Computed values

At the r2SCAN+rVV10 level, a surface O atom (bonded to H and Si, and to Hf of the adsorbate; donating an H bond to O; level with the adsorbate-free surface's top heavy atom) beside the adsorbed product of the step O-HfCl3* + H → O-HfCl2* + HCl (earlier: HfCl4 binds at O-H and loses Cl as HCl) on (101) surface of α-cristobalite SiO2 with a single-silanol density of 4.9 nm⁻² (0.61 nm⁻² coverage) (remark: the product may have lower forms) shows a length of the O–H bond of 0.97 Å, a length of the O–Si bond of 1.68 Å, a r(O_surf–Hf_ads) of 2.30 Å and a H···A contact length of the donated hydrogen bond (A = O) of 2.25 Å.
According to ωB97M-V//ωB97X-D3(BJ), the gas-phase ion-pair formation e⁻ + Y(iPr)Cl2 → Y(iPr)Cl⁺ + Cl⁻ + e⁻ (remark: not checked against measurements) has a thermochemical onset at 0 K of 7.40 eV.
According to r2SCAN, an O atom (neighbours Ga at 1.86 Å (which has 4 O), Ga at 1.90 Å (5 O), Ga at 2.13 Å (5 O), Zn at 2.15 Å (3 O); 3.45 Å from the defect) at an O vacancy (charge 0; the missing O was bonded to 2 Ga and 1 Zn; nearest metals Zn at 1.6 Å, Ga at 1.7 Å, Ga at 1.7 Å, Ga at 3.2 Å and Ga at 3.7 Å) in amorphous gallium zinc oxide with an atomic Ga:Zn ratio of 5:1 (remark: such values missed their lab check; a learned potential made the glass) has a nuclear quadrupole coupling constant C_Q of ¹⁷O of -1.86 MHz and a quadrupolar asymmetry of 0.54.
At the r2SCAN on HSE06 geometries level, a Pt substitutional on Ga in gallium nitride (charge +2, spin 1/2, about Cs symmetry, nucleus: Ga with 4 N at 1.92 to 1.97 Å, 3.29 Å from the atom with the most spin, mean of 2 alike) shows a ⁶⁹Ga quadrupolar coupling constant C_Q of 18.6 MHz and a local spin population from Voronoi analysis of 0.009 electrons.
According to r2SCAN, the P-4m2 phase of InAlP2 with beryllium substituted for 3.12% of its aluminum atoms (3.4×10²⁰ dopants per cm³) (atomically ordered alloy, neutral dopants on a regular lattice, r2SCAN cell of the dopant-free crystal, SOC off) (remark: not checked against measurements) has a Fermi energy below the valence band edge for jellium doping of the pure host to the same hole density of 0.151 eV.
According to r2SCAN, a Ni substitutional on vanadium in vanadium aluminum carbide in P6_3/mmc has a Ni magnetic moment of 0 μB, a defect relaxation volume of -1.1 Å³, a minimum Ni-C distance of 2.05 Å and a minimum Ni-Al distance of 2.64 Å.
At the HISS level, near-interface V_O for SiO2 on the polar c-plane faces of 4H-SiC (2.6 Å into the amorphous SiO2 from interface 2, the C face, (000-1), of 4H-SiC against SiO2, total charge 0, reaction: Si-Si + H2 → Si-H + H-Si) (remark: one path at one site in one model; not checked against measurements) shows a formation energy of the initial state from the neutral site and gas-phase H2 of 0.05 eV, a TS energy referenced to the separated reactants, neutral site and gas-phase H2 of 2.14 eV and an energy of the final state with respect to the neutral site plus free H2 of -1.75 eV.
According to PBEsol ΔSCF on r2SCAN+rVV10 geometries, an O atom (bonded to C and Si) of intact adsorbed (3-aminopropyl)triethoxysilane on bare Ru(0001) (coverage 0.63 per nm²) (remark: not checked against measurements; the hole is probably overscreened in this small cell; a charge-transfer final state, so the main line may lie higher) has a core-level O 1s binding-energy shift (relative to O bonded to C and Si in gaseous APTES, after adding the adsorbate-free surface's work function) of 1.04 eV.
According to rev-vdW-DF2//r2SCAN+rVV10, the reaction O(surface) + F2(g) → 2 F(surface) + 1/2 O2(g) on bare hexagonal La2O3(0001) after exchange of 3.3 O/nm², each for 2 F (cell area 1.20 nm²) (remark: not checked against measurements; a rebuilt layer, which a real surface needn't reach) has a cumulative average reaction energy up to this coverage, starting from zero of -5.97 eV.
According to r2SCAN, a freestanding 1.19 nm thick membrane with (111) surface orientation, made of gold in Fm-3m (slab of 5 atomic layers, ordered O adlayer (6.8 atoms/nm²) on the top surface, 300 K, transport along [10-1]) (remark: not checked against measurements; partly reconstructed from the ideal cut; the adsorbed layer is unstable against desorbing as molecules) has a G_ball/W of 8.91 G₀/nm, a Sharvin conductance per unit area of 0.580 ×10¹⁵ S/m², a ballistic conductance per unit area relative to bulk of 0.642, a conductivity relative to bulk at the same constant relaxation time of 0.497 and a fraction of the adsorbate-free film's ballistic conductance along the same lattice direction of 0.620.
According to HSE06 on r2SCAN geometries, an O atom (bonded to 1 In and 2 Ga; 2.91 Å from the defect) at an O vacancy (charge 0; the missing O was bonded to 1 In, 2 Ga and 1 Zn; nearest metals Ga at 1.5 Å, Zn at 1.8 Å, In at 2.3 Å, Ga at 2.8 Å and Zn at 3.1 Å) in In-Ga-Zn oxide (amorphous, 1:4:1 metal atomic ratio) (remark: such values missed their lab check; a learned potential made the glass; the sign means little, as η is near 1) has a nuclear quadrupole coupling constant C_Q of ¹⁷O of 6.13 MHz.
At the r2SCAN+rVV10 level, a Si-centred dangling bond with mixed Si₂Ge back-bonding near SiO2 on Si-strained Si0.75Ge0.25(110) (0.8 Å into the Si0.75Ge0.25 from interface 2, total charge 0, reaction: Si• + HF → Si-F + H) (remark: one path at one site in one model; the released atom ends up bonded, not free; not checked against measurements) shows an initial-state energy on the reaction path, measured from the bare neutral dangling bond and isolated HF of -0.26 eV, an E_TS relative to neutral DB + HF(g) of 1.07 eV and an energy change from the isolated neutral dangling bond and gaseous HF to the final state of -0.22 eV.